Ti2Co12P7 in P-6 / r²SCAN / mass density: 7.29 g/cc / energy relative to the most stable decomposition products: -5 meV/atom / atomization energy per atom: 4.93 eV atom⁻¹ / DOS at EF: 0.40 per eV per atom
rhombohedral Bi2CaTe4 in #166 / r2SCAN's bands fitted to HSE06's (with spin-orbit coupling) / SOC-included HSE06 gap of the input bands: 0.13 eV
YTiSbO6 in P312 / Boltzmann equation in r2SCAN / coherence fraction κC/(κP + κC) at 300 K from r2SCAN BTE calculations: 3.00 % / ratio of largest to smallest principal lattice thermal conductivity at 300 K from the phonon Boltzmann equation at the r²SCAN level: 1.27 / lowest principal lattice thermal conductivity at 300 K from the phonon Boltzmann equation with r2SCAN force constants: 7.43 W/m-K / mean relative spectral width of the phonon modes at 300 K from Boltzmann transport theory at the r²SCAN level: 1.70 % / Tr(κL)/3 (r2SCAN, T = 300 K): 8.76 W/m-K
aluminum antimonide (AlSb) / r²SCAN / G: 33 GPa / Young's modulus: 82 GPa; vs lab value: shear modulus 31.1 GPa (zincblende, isotropic polycrystal average), Young's modulus 79.4 GPa (zincblende, isotropic polycrystal average)